{"formula": "regular Si atom (as a self-trapping site) near the interface of HfO2/SiO2 on Si(001) (model 2)", "case": "0.5 Å into the amorphous HfO2 from interface 2, the first interface of SiO2 with HfO2, at a site bonded to 4 O, Fermi level at the VBM of Si", "xc": "HSE06", "remark": "one site in one model; not checked against measurements", "formation energy from the neutral site as built, charge 0 [eV]": 0.00}